First-principles data

At the DFT-PBE level, FeBC (space group P-6m2) shows an E$_f$ of 0.17 eV atom⁻¹.